First-principles data

With MACE-MPA-0+D3(BJ) (machine-learned potential), we obtain for trigonal BiPTe2 (P3m1, no. 156) a shear modulus (Hill average) of 14.26 GPa, a Young's modulus (Hill average) of 38.58 GPa, an elastic constant C11 of 67.89 GPa, an elastic constant C12 of 30.86 GPa, an elastic constant C13 of 36.00 GPa and an elastic constant C33 of 53.05 GPa.